When Pt on Ga's site in zinc-blende GaP (F-43m) (charge -2, spin 1/2, about Cs symmetry, nucleus: P with 4 Ga at 2.36 to 2.38 Å, 6.03 Å from the atom with the most spin) is calculated with PBEsol on HSE06 geometries (remark: the isotropic part lacks core polarization; in a test radical the isotropic part was over 25% off the all-electron value), the isotropic ³¹P hyperfine coupling a is 38.7 MHz and the axial ³¹P hyperfine coupling b (A∥ = a + 2b) is 5.41 MHz.